Calculated properties

compound	space group	functional	result
Fe3RhPt6	P21/m	r²SCAN	DOS at the Fermi level (SOC included) 0.66 per eV per atom; binding energy per atom relative to free atoms (SOC included) 5.21 eV atom⁻¹
Mg5Au4Ga4	I4/m	r²SCAN	DOS at the Fermi level (SOC included) 0.30 per eV per atom
MgHfFe4	F-43m	r²SCAN	DOS at the Fermi level (SOC included) 1.13 per eV per atom; binding energy per atom relative to free atoms (SOC included) 4.39 eV atom⁻¹
palladium antimonide	P21/m	r²SCAN	DOS at the Fermi level (SOC included) 0.48 per eV per atom
Ba2Au7Al	P-4m2	r²SCAN	DOS at the Fermi level (SOC included) 0.35 per eV per atom
W3Cr4	I4/mmm	r²SCAN	DOS at the Fermi level (SOC included) 0.24 per eV per atom; binding energy per atom relative to free atoms (SOC included) 5.06 eV atom⁻¹
SrAg2ZnSn	Imm2	r²SCAN	DOS at the Fermi level (SOC included) 0.30 per eV per atom
W2MoTe4Se2	P-6m2	r2SCAN+rVV10	DOS at the Fermi level (SOC included) 0.014 per eV per atom
Ag3Sn3Se8	R-3m	r2SCAN+rVV10	DOS at the Fermi level (SOC included) 0.48 per eV per atom
Cu2Au3	I4/mmm	r²SCAN	DOS at the Fermi level (SOC included) 0.29 per eV per atom
La3NiPt2	Pnma	r²SCAN	DOS at the Fermi level (SOC included) 0.73 per eV per atom; binding energy per atom relative to free atoms (SOC included) 5.30 eV atom⁻¹
NiHf2N2	I4/mmm	r²SCAN	DOS at the Fermi level (SOC included) 0.34 per eV per atom; binding energy per atom relative to free atoms (SOC included) 6.79 eV atom⁻¹
Cs2TlCu2Cl6	C2/m	r2SCAN+U+rVV10	DOS at the Fermi level (SOC included) 0.26 per eV per atom
EuNpP2	R-3m	r²SCAN	DOS at the Fermi level (SOC included) 1.36 per eV per atom
Sc4SbN3	P63/mmc	r²SCAN	DOS at the Fermi level (SOC included) 0.34 per eV per atom
Ca2MgIr2In3	Cm	r²SCAN	DOS at the Fermi level (SOC included) 0.49 per eV per atom
Cr2HfS4	C2/m	r²SCAN	DOS at the Fermi level (SOC included) 0.41 per eV per atom; binding energy per atom relative to free atoms (SOC included) 4.75 eV atom⁻¹
Sn2PTe	R-3m	r2SCAN+rVV10	DOS at the Fermi level (SOC included) 0.51 per eV per atom
La4SnAs2	I-42d	r2SCAN+rVV10	DOS at the Fermi level (SOC included) 0.89 per eV per atom
RhIr2Pt2	C2/m	r²SCAN	DOS at the Fermi level (SOC included) 1.18 per eV per atom; binding energy per atom relative to free atoms (SOC included) 5.64 eV atom⁻¹
Ni9Pt2Ge	P4/mmm	r²SCAN	DOS at the Fermi level (SOC included) 1.08 per eV per atom
Pd5SbSe2	I4/mmm	r2SCAN+rVV10	DOS at the Fermi level (SOC included) 0.56 per eV per atom
V4WCr5	P4/mmm	r²SCAN	DOS at the Fermi level (SOC included) 0.79 per eV per atom; binding energy per atom relative to free atoms (SOC included) 4.31 eV atom⁻¹
Ba2Zn2Sn3	Cmcm	r²SCAN	DOS at the Fermi level (SOC included) 0.35 per eV per atom
ordered LaPt2Ge1.5Si0.5	P-4m2	r²SCAN	DOS at the Fermi level (SOC included) 0.51 per eV per atom
Sr2HfPd3Sb4	P-4m2	r²SCAN	DOS at the Fermi level (SOC included) 0.38 per eV per atom
Mg4Pd3Au2	C2/m	r²SCAN	DOS at the Fermi level (SOC included) 0.28 per eV per atom
Ca2Ag3GaSn4	P-4m2	r²SCAN	DOS at the Fermi level (SOC included) 0.22 per eV per atom
Hf4RhAu	P4/mmm	r²SCAN	DOS at the Fermi level (SOC included) 0.51 per eV per atom
Fe2IrZn	P4/mmm	r²SCAN	DOS at the Fermi level (SOC included) 0.46 per eV per atom; binding energy per atom relative to free atoms (SOC included) 4.41 eV atom⁻¹
Rh2HfGe	I4/mmm	r²SCAN	DOS at the Fermi level (SOC included) 0.18 per eV per atom
Ca3AgAl3Sn2	P-62m	r²SCAN	DOS at the Fermi level (SOC included) 0.22 per eV per atom